Crystal, Symmetry, Method, Remark, Formation energy per atom [eV per atom]
Al7InB2N4As6, Pm, r2SCAN, doubtful: it includes the strain energy of another functional's geometry, -0.4
Ti3ZnN, P63/mmc, OFR2, doubtful: it includes the strain energy of another functional's geometry, -0.9
MgRh2Si, Fm-3m, HSE06, doubtful: it includes the strain energy of another functional's geometry, -1.0
Ca₂MgTl₄Al₂, C2/m, WC, -, -0.2